Calculated properties

Calculations on the reaction H* + H* → H2(g) (recombinative desorption) at two neighbouring atoms of a step's edge (C-H and C-H) on H-terminated 4H-SiC(0001) with bilayer steps (surface cell area 2.62 nm²) with r2SCAN+rVV10 (remark: the saddle covers only part of the step) yield a zero-point correction to the activation barrier of -0.35 eV. With r2SCAN+rVV10//rev-vdW-DF2, we obtain for CHOH* → HCO* + H* on the Sc/Si-terminated ScSi(010) surface (lattice constants c < a < b) (remark: not checked against measurements; the program warned about an electronic state) a reaction energy with each species adsorbed separately of -1.42 eV. Calculations on the reaction Ni(CH3N(CH3)CHCH(CH3)O)(dmap)* → Ni(dmap)* + CH3N(CH3)CHCH(CH3)O* on Ni/Si-terminated NiSi(111) (dmap: 1-dimethylamino-2-propoxide) with r2SCAN+rVV10//rev-vdW-DF2 (remark: the same calculation in rev-vdW-DF2 missed its lab check; the saddle has no imaginary mode on a rigid slab; the barrier may be too low, as DFT didn't follow the whole path) yield an activation barrier relative to the adsorbed reactant of 0.32 eV. Calculations on gaseous WO2Me⁻ (singlet, anion of: methyldioxotungsten) with r2SCAN-D4//ωB97X-D3(BJ) yield a singlet–triplet electronic energy gap (E_T − E_S) of 0.26 eV. Calculations on an O atom (bonded to 2 In and 1 Ga; 3.71 Å from the defect) at interstitial H (charge +1; as a hydroxyl; nearest metals Ga at 2.4 Å, In at 2.7 Å, Ga at 2.8 Å, Ga at 3.0 Å and In at 3.2 Å) in a-InGaO (In:Ga = 2:1) with HSE06 on r2SCAN geometries (remark: such values missed their lab check; a learned potential made the glass) yield a ¹⁷O QCC (C_Q) of 5.37 MHz. Calculations on single Sr atom on free-standing ML 1H-WS₂ with one empty S column with r2SCAN+rVV10 (remark: not checked against measurements) yield an energy barrier for passing through the monolayer from the landing site of 8.50 eV. With HSE06 hybrid DFT, we obtain for an oxygen–yttrium divacancy in cubic Y₂O₃ (Ia3̄, No. 206) (ground-state structure at each charge state q) (remark: the supercell may bias an open shell's anisotropy; not checked against measurements) a ΔE_f (q = -2, E_F = E_VBM) at a hydrostatic volume change ΔV/V_0 = -1.5% of 133 meV, a ΔE_f (q = -2, E_F = E_VBM) at a hydrostatic volume change ΔV/V_0 = +1.5% of -151 meV, a ΔE_f at -2% biaxial strain in the (001) plane, lowest-energy defect orientation, q = -2, E_F = E_VBM of 21 meV, a ΔE_f at +2% biaxial strain in the (001) plane, lowest-energy defect orientation, q = -2, E_F = E_VBM of -410 meV, a change in defect formation energy at -1% strain under uniaxial stress along [110] for charge state -2, most favorable orientation, Fermi level at the VBM of -26 meV and a change in defect formation energy at +1% strain under uniaxial stress along [110] for charge state -2, most favorable orientation, Fermi level at the VBM of -106 meV. With optB88-vdW//r2SCAN+rVV10, we obtain for the reaction O-H* + HfCp2Cl2 → O-Hf(C5H5)Cl2* + CpH (HfCp2Cl2 = dichlorobis(cyclopentadienyl)hafnium) on Cu₂O(100) slab with 5.6 bridge-bonded OH per nm² (native Cu oxide model) (1.43 nm² surface unit cell) (remark: r2SCAN+rVV10 missed its lab check on barriers) a transition-state energy relative to the adsorbed state of 1.32 eV and an E_TS relative to the separated reactants of 0.13 eV. Calculations on the gas-phase dissociative ionization e⁻ + Ru(PhEt)(dmbd) → Ru(PhEt)⁺ + dmbd + 2 e⁻ (PhEt: ethylbenzene, dmbd: 2,3-dimethylbutadiene) with r2SCAN-D4//ωB97X-D3(BJ) (remark: not checked against measurements) yield a thermochemical threshold at 0 K of 9.90 eV. Calculations on one NO molecule in borophosphosilicate glass with three B and two P to 14 Si (modelled as Si28B6P4O75) (at one cell's bottleneck, in a ring of 5 Si, 3 B, 2 P and 10 O atoms, centred 1.93 Å from the nearest atom of the undisturbed glass, closest contact N to O 2.33 Å) with transition-state theory on r2SCAN+rVV10 (remark: not checked against measurements; the glass is a bond-switching model; the search can miss sites where the gas takes an electron or reacts; uncertain by an order of magnitude or more; a real film may be far more permeable) yield a log_10 of the 25 °C dilute-gas permeability through that cell, expressed in mol s⁻¹ m⁻¹ Pa⁻¹ of -27.6, a log_10 of the 200 °C dilute-gas permeability through that cell, expressed in mol s⁻¹ m⁻¹ Pa⁻¹ of -23.0, a log_10 of the 400 °C dilute-gas permeability through that cell, expressed in mol s⁻¹ m⁻¹ Pa⁻¹ of -20.7 and a log_10 of the 900 °C dilute-gas permeability through that cell, expressed in mol s⁻¹ m⁻¹ Pa⁻¹ of -18.1. Calculations on gaseous AlHBr2 (name: dibromohydridoaluminium) with binary-encounter-Bethe (BEB) theory on Hartree-Fock orbitals with an ωB97M-V threshold (remark: not checked against measurements) yield a total electron-impact ionization cross section at 100 eV of 10.1 Å², a total electron-impact ionization cross section at 200 eV of 7.47 Å², a total electron-impact ionization cross section at 500 eV of 4.14 Å² and a total electron-impact ionization cross section at 1000 eV of 2.45 Å². Calculations on the band of the bend of SiH bonded to three Si (2 modes per cell) at the reacting site after the step SiH3Cl(g) → SiH2Cl* + H* (at the two atoms of one dimer (bare Si and bare Si)) on clean Si(001)-2×1 (2.4 nm² cell) with DFT (PBEsol) (remark: not checked against measurements; the product may have lower forms; rough, from few k-points) yield an integrated IR absorption intensity per cell, summed over both in-plane polarisations of 520 km/mol. Calculations on the Σ41 (540)[001] symmetric tilt grain boundary in fcc Ag with r2SCAN + Landauer transport (remark: this method missed its lab check; a lower structure may exist; may depend on the cell's size) yield a specific resistance of 0.0728 fΩ m², a mean electron reflection probability of 6.18 % and a Landauer–Büttiker conductance per unit area of 0.8486 ×10¹⁵ S/m². With B3LYP-D4/C-PCM, we obtain for the first intermediate in the aqueous cleavage of the Ge-Ge bond of Ge(GeH3)2(OH)-GeH3 (a cluster model of germanium) by OH⁻ (3 further explicit waters, etchant at 1 mol/L, associative path; at this point: adduct) a length of the Ge–Ge bond to the leaving group of 2.441 Å. Calculations on the gas-phase oxidative addition Rh(EtCp)(CO) + NH3 → RhH(EtCp)(NH2)(CO) with r2SCAN-D4//ωB97X-D3(BJ) (remark: the same calculation in ωB97M-V missed its lab check on activation energies) yield an enthalpic barrier at 298 K from infinitely separated reactants along the singlet reaction path of -23.0 kJ mol⁻¹. With RPBE//rev-vdW-DF2, we obtain for the reaction Ir(acac)3* + H* → Ir(acac)2* + Hacac* on Ir(111) (Hacac: acetylacetone (enol), acac: acetylacetonate) (remark: this method puts whole depositions too far uphill) a reaction energy with each species adsorbed separately of -0.32 eV. Calculations on the initial uptake of tricarbonyl(trimethylenemethane)ruthenium after the inhibitor acetylacetone (enol) (100 Pa; a layer with a one-molecule gap in each cell wherever it stays) on clean Mo(110) vs. amorphous SiO₂ with 4.1 OH/nm² (under 10 Pa of precursor) with transition-state theory on rev-vdW-DF2//r2SCAN+rVV10 (no better than guessing on published processes) (remark: this method missed its lab check on sticking probabilities; first steps on ideal surfaces, not a film's selectivity; one patch of a glass that a learned potential made; the limits are for a further step that takes 1 s or no time; the reference surface relaxed to a lower form; the slab has a lower form; this approach missed its lab check on selectivity; uptake on Mo(110) is rough) yield a lower limit of log10 of the uptake-rate ratio Mo(110)/SiO₂ at 250 °C of -0.6, a lower limit of log10 of the uptake-rate ratio Mo(110)/SiO₂ at 350 °C of -0.7, an upper limit of log10(R_Mo(110)/R_SiO₂) for uptake at 250 °C of 1.8 and an upper limit of log10(R_Mo(110)/R_SiO₂) for uptake at 350 °C of 3.3. Calculations on an O atom (bonded to 3 In; 2.61 Å from the defect) at an O vacancy holding two H (charge +2; as one H on metal and a hydroxyl; the missing O was bonded to 3 In; nearest metals In at 2.0 Å, In at 2.2 Å, In at 2.2 Å, Ga at 3.0 Å and Zn at 3.1 Å) in amorphous indium gallium zinc oxide with an atomic ratio of In:Ga:Zn = 4:2:3 with HSE06 on r2SCAN geometries (remark: such values missed their lab check; a learned potential made the glass) yield a ¹⁷O QCC (C_Q) of 6.10 MHz. With ωB97X-D3(BJ), we obtain for gaseous BCl(NEtMe) (name: chloro(ethylmethylamido)boron) a distance between B and Cl of 1.758 Å, a distance between B and N of 1.379 Å and a θ(Cl–B–N) of 126 deg. Calculations on the Σ11 (441)/(-2-25)[1-10] asymmetric tilt grain boundary in bcc Mo with DFT (PBEsol) (remark: not checked against measurements) yield an ideal work of separation of 4.59 J/m^2. With detailed balance with unit sticking on r2SCAN+rVV10//rev-vdW-DF2, we obtain for Ru(acac)3 adsorbed on Ru/Si-terminated CsCl-type RuSi(110) (acac: acetylacetonate) (remark: the same calculation in rev-vdW-DF2 missed its lab check on binding energies) a log10 of the rate constant for desorption in s⁻¹ at 200 °C of 8.4, a log10 of the rate constant for desorption in s⁻¹ at 300 °C of 11.0 and a log10 of the rate constant for desorption in s⁻¹ at 400 °C of 12.8. Calculations on the gas-phase dissociative electron attachment e⁻ + AlH(OH2) → Al(OH2) + H⁻ with r2SCAN-D4//ωB97X-D3(BJ) (remark: not checked against measurements; a structure keeps a stray imaginary mode) yield a thermochemical threshold at 0 K of 2.30 eV. With RPBE//r2SCAN+rVV10, we obtain for the removal of one surface atom as ZrF4(g) on HF/m-ZrO₂(1̄11) at a coverage of 10.5 HF per nm², starting from the clean surface (surface unit cell of 1.33 nm²) (remark: not checked against measurements; a rebuilt layer, which a real surface needn't reach; an upper bound) a removal energy at the easiest site found, with any ligands taken from the surface of 1.48 eV. Calculations on a pair made of a N substitutional on O and a missing O atom in β-Ga₂O₃ (C2/m, No. 12) (charge +2, spin 1/2, on the O site with 4 Ga at a mean 2.01 Å and the O site with 3 Ga at a mean 1.87 Å, about C1 symmetry, nucleus: Ga with 3 O at 1.84 to 1.87 Å and 1 N at 1.89 Å, 1.89 Å from the atom with the most spin) with HSE06 hybrid DFT (remark: the isotropic part lacks core polarization) yield a ⁶⁹Ga isotropic hyperfine coupling of -121 MHz and a b(⁶⁹Ga) (axial hf term, A∥ = a + 2b) of 3.01 MHz.